Computed values

LDA gives the (010) surface of Al2 B2 Ga1 N5 (space group Imm2, no. 44) (21.4-Å-thick slab) (remark: doubtful: it includes the strain energy of another functional's geometry) a surface energy σ of 3.08 J m⁻².

HSE06 predicts that Cs2H2SSe (space group P-1) has a calculated energy gap of 3.91 eV.

PBEsol predicts that the (100) surface of Cu8P (space group I4/mmm) (7.6 Å film) has a surface energy σ of 1.66 J m⁻².

GAM predicts that a neutral Mo vacancy in TiMo2NbS8 (space group Imm2) (24-atom cell) has a maximum spin magnetic moment on a single atom of 0.433 μ_B.

MACE-MPA-0 (machine-learned potential) gives Bi4 Co1 Ni3 Zr4 (space group P4̄3m, no. 215) a Voigt–Reuss–Hill shear modulus of 56.70 GPa, a Young's modulus (Voigt–Reuss–Hill average) of 147.7 GPa, a highest phonon frequency at q = 0 for the cell used in the calculation of 224.2 cm^-1, a mixing energy relative to ZrNiBi and ZrCoBi in the F4̄3m structure of -4.606 meV atom⁻¹, a Poisson's ratio (Voigt–Reuss–Hill average) of 0.302 and a polycrystalline longitudinal sound velocity of 4.528 km s⁻¹.

HSE06 predicts that the (010) surface of Al1 In1 Te3 (space group P2₁/c, no. 14) (4.1-Å-thick slab) has an electron affinity of 3.38 eV.

r2SCAN gives the (11-20) surface of Ge2Te3 (space group R-3m) (10.1 Å film) an E_vac − E_F of 4.94 eV.

MACE-MPA-0 (machine-learned potential) predicts that Bi2 Co1 In6 (space group P6̄2m, no. 189) has a ΔH_f of 0.05 eV/atom.

PBEsol predicts that a Ti dopant on a La site in C1 F1 La1 N2 (space group Cmcm, no. 63) (substitution level 1/6) has a net spin magnetisation per cell of 1 μ_B and a maximum spin magnetic moment on a single atom of 0.804 μ_B.

PBEsol predicts that Fe5 Pt4 (space group I4/mmm, no. 139) has an atomic volume of 13.2 Å³/atom.

r2SCAN predicts that the (100) surface of Al1 Nb1 Ni1 Ru1 (space group I4̄m2, no. 119) (4.0-Å-thick slab) has an average DOS within approximately ±0.2 eV of the Fermi level of 0.687 states/eV per atom.

PBEsol predicts that Co2 Mn1 Ti8 W1 (space group C2/m, no. 12) has an atomic volume of 14.3 Å³/atom.